Experimentally, Lu2O3 (Ia-3) has a band gap of 5.5 eV. monoclinic Lu2O3 (C2/m) was studied in HSE06, where its computed E_g^dir equals 5.693 eV. The (010) surface plane of Cd₄MgSe₂Te₃ (Cm, #8) (6.7 Å thin film) was studied in PBEsol+D3(BJ) (remark: doubtful: it includes the strain energy of another functional's geometry), where its surface formation energy equals 0.58 J/m². Within r2SCAN+SOC, the (100) surface plane of Ga₂AuMgBa (Imm2, #44) (6.7 Å thin film) (remark: doubtful) is found to have a density of states within about 0.2 eV of the Fermi energy of 0.584 states/eV per atom. Within PBEsol, TiZr₃Pb₄O₁₂ (Cm, #8) is found to have an incompressibility of 125 GPa.